Calculations on a surface O atom (bonded to 3 Al, and to Ga of the adsorbate; 0.5 Å below the adsorbate-free surface's top heavy atom) beside reacted GaMe3 (split into C2H6Ga (on O) and CH3 (on Al)) on clean amorphous Al2O3 (adsorption density 0.90 nm⁻²) with r2SCAN ΔSCF on r2SCAN+rVV10 geometries (remark: its lab check passed, but had no case like this; one small patch, and a learned potential made the glass; other products may be lower) yield an O 1s core-level binding energy (CLBE, from the surface's pre-adsorption vacuum level, aligned to one measured peak) of 536.56 eV, an E_B(O 1s) − E_B(substrate O 1s) of -0.31 eV, an O 1s CLS in the initial-state approximation, relative to the substrate peak of -0.04 eV and a final-state term of ΔE_B(O 1s) relative to the substrate peak of -0.27 eV.
With HSE06 ΔSCF on r2SCAN+rVV10 geometries, we obtain for a surface O atom (bonded to 2 Zr, and to C of the adsorbate; 0.1 Å above the adsorbate-free surface's top heavy atom) beside intact adsorbed W(CO)6 on clean monoclinic ZrO2(-111) surface (adsorption density 0.75 nm⁻²) (remark: its lab check passed, but had no case like this) an O 1s core-level binding energy (CLBE, from the surface's pre-adsorption vacuum level, aligned to one measured peak) of 536.46 eV and an E_B(O 1s) − E_B(substrate O 1s) of 1.28 eV.
Calculations on a surface O atom (bonded to 2 H and 3 Mg; donating an H bond to Br, donating 2 H bonds to O; 0.2 Å above the adsorbate-free surface's top heavy atom) beside reacted HBr (split into Br (with no bond to the surface) and H (on O)) on hydroxylated MgO(111), with 13.1 bridging OH per nm² (coverage 1.09 per nm²) with HSE06 ΔSCF on r2SCAN+rVV10 geometries (remark: its lab check passed, but had no case like this; other products may be lower) yield an O 1s core-level binding energy (CLBE, from the surface's pre-adsorption vacuum level, aligned to one measured peak) of 536.06 eV and an E_B(O 1s) − E_B(substrate O 1s) of 3.97 eV.
Calculations on an O atom (bonded to 4 Hf at 2.11 to 2.37 Å; 3.7 Å from the defect's centre; 4.3 Å into the monoclinic HfO2(001) from the electrode's outer plane) at H on O's site (1.6 Å into the monoclinic HfO2(001) from the electrode's outer plane) in a stack of monoclinic HfO2(001) between Ti3AlC(001) electrodes with LAK ΔSCF on r2SCAN geometries (remark: atoms' shifts narrowly missed their lab check; one small model of the interface; the stack's own moments are left out; the oxide's binding energies are probably too high) yield an O 1s CEBE (zero at E_F, scale calibrated to one measured line) of 531.67 eV.
Calculations on a surface O atom (bonded to 3 In, and to In of the adsorbate; 0.4 Å below the adsorbate-free surface's top heavy atom) beside the adsorbed product of the step O-InMe2* + O3 → O-InMe(CH2-OOOH)* (earlier: InMe3 binds at O-H and loses Me as CH4) on hydroxylated cubic bixbyite In2O3(111) (3.4 bridging OH/nm²) (adsorption density 0.56 nm⁻²) with PBEsol ΔSCF on r2SCAN+rVV10 geometries (remark: its lab check passed, but had no case like this; the product may have lower forms) yield an O 1s core-level binding energy (CLBE, from the surface's pre-adsorption vacuum level, aligned to one measured peak) of 534.43 eV and an E_B(O 1s) − E_B(substrate O 1s) of 0.37 eV.
Calculations on a surface O atom (bonded to 3 Hf, and to Al of the adsorbate; 1.6 Å below the adsorbate-free surface's top heavy atom) beside the adsorbed product of the step O-H* + O-AlMe(OiPr)* → (O)2Al(OiPr)* + CH4 (earlier: AlMe2(OiPr) monomer binds at O-H and loses Me as CH4) on hydroxylated monoclinic HfO2(-111), with 2.3 terminal OH and 2.3 bridging OH per nm² (coverage 0.76 per nm²) with r2SCAN ΔSCF on r2SCAN+rVV10 geometries (remark: its lab check passed, but had no case like this; the product may have lower forms) yield an O 1s core-level binding energy (CLBE, from the surface's pre-adsorption vacuum level, aligned to one measured peak) of 535.36 eV, an E_B(O 1s) − E_B(substrate O 1s) of 0.16 eV, an O 1s CLS in the initial-state approximation, relative to the substrate peak of -0.15 eV and a final-state term of ΔE_B(O 1s) relative to the substrate peak of 0.31 eV.
Calculations on a surface O atom (bonded to H and Al, and to Ti of the adsorbate; donating an H bond to O; level with the adsorbate-free surface's top heavy atom; one of 2 alike) beside intact adsorbed TiCl4 on AlN(10-10) slab with each top Al terminated by a single OH and each top N by a single H (adsorption density 1.08 nm⁻²) with HSE06 ΔSCF on r2SCAN+rVV10 geometries (remark: its lab check passed, but had no case like this; the surface is metastable, as it has a lower form) yield an O 1s core-level binding energy (CLBE, from the surface's pre-adsorption vacuum level, aligned to one measured peak) of 536.91 eV.
With r2SCAN ΔSCF, we obtain for an O atom (bonded to 1 Ti at 1.92 Å and 2 Zr at 2.00 to 2.06 Å; 2.5 Å from the defect's centre; 1.9 Å into the orthorhombic Hf0.5Zr0.5O2 from the electrode's outer plane that the polarization points away from) at interstitial N (1.4 Å outside the electrode's outer plane that the polarization points away from) in a stack of o-phase Hf0.5Zr0.5O2 MIM stack (TiN(111) electrodes, O excess of 5.6 atoms nm⁻²) (remark: atoms' shifts narrowly missed their lab check; one small model of the interface; the oxide has a head-to-head domain wall; includes a wider rearrangement of the stack; atoms move off their sites; the oxide's binding energies are probably too high) an O 1s CEBE (zero at E_F, scale calibrated to one measured line) of 530.07 eV.
Calculations on a surface O atom (bonded to H and Zn; accepting an H bond from O; 0.6 Å above the adsorbate-free surface's top heavy atom) beside the adsorbed product of the step O-H* + ZrCp(NMe2)3 → O-Zr(C5H5)(NMe2)2* + HNMe2 on ZnO(0001) (wurtzite, hydroxylated, 5.6 bridging OH/nm²) (adsorption density 0.92 nm⁻²) with PBEsol ΔSCF on r2SCAN+rVV10 geometries (remark: its lab check passed, but had no case like this; the slab has an unscreened polarization field; the slab's own field lowers the top's lines by roughly 0.2 eV against the substrate's; the product may have lower forms) yield an O 1s core-level binding energy (CLBE, from the surface's pre-adsorption vacuum level, aligned to one measured peak) of 533.87 eV and an E_B(O 1s) − E_B(substrate O 1s) of 0.34 eV.
With r2SCAN ΔSCF on r2SCAN+rVV10 geometries, we obtain for a surface O atom (bonded to Mo of the adsorbate; 3.6 Å above the adsorbate-free surface's top heavy atom) beside reacted MoF6 (split into F5MoO (with O from the slab, on La) and F (on La)) on pristine (0001) facet of hexagonal-phase La2O3 (adsorption density 0.83 nm⁻²) (remark: its lab check passed, but had no case like this; other products may be lower; a little less sure, as it converged slowly) an O 1s core-level binding energy (CLBE, from the surface's pre-adsorption vacuum level, aligned to one measured peak) of 536.83 eV.
Calculations on a surface O atom (bonded to H and Si, and to Ru of the adsorbate; level with the adsorbate-free surface's top heavy atom) beside the adsorbed product of the step O-Ru(C5H5)* + O3 → O-Ru(C5H5O3)* (earlier: RuCp2 binds at O-H and loses Cp as CpH) on α-cristobalite SiO2 (101) with silanol number α_OH = 4.9 nm⁻² (single silanols) (adsorption density 0.61 nm⁻²) with r2SCAN ΔSCF on r2SCAN+rVV10 geometries (remark: its lab check passed, but had no case like this; the product may have lower forms) yield an O 1s core-level binding energy (CLBE, from the surface's pre-adsorption vacuum level, aligned to one measured peak) of 539.11 eV, an E_B(O 1s) − E_B(substrate O 1s) of 1.14 eV, an O 1s CLS in the initial-state approximation, relative to the substrate peak of 1.07 eV and a final-state term of ΔE_B(O 1s) relative to the substrate peak of 0.07 eV.
With RPBE ΔSCF on r2SCAN+rVV10 geometries, we obtain for a surface O atom (bonded to 2 W, and to Mo of the adsorbate; 0.4 Å above the adsorbate-free surface's top heavy atom) beside reacted MoF6 (split into F5Mo (on O and W) and F (on W)) on p(2×1)-O/W(110) (0.5 ML, threefold hollow) (adsorption density 0.88 nm⁻²) (remark: its lab check passed, but had no case like this; other products may be lower) a binding energy of the O 1s photoemission line (zero at the Fermi level, calibrated using one measured line) of 530.98 eV.